Within r2SCAN+rVV10, the reaction SiF4(g) → SiF3* + F* (dissociative adsorption; SiF3 goes to the Si rest atom and F to the Si adatom) at an adatom and the nearest rest atom (bare Si and bare Si) on clean Si(111)-2×2 adatom model (1.54 nm² cell) (remark: so low a frequency is only rough) is found to have a lower limit of the transition-state imaginary vibrational frequency of 185 cm⁻¹.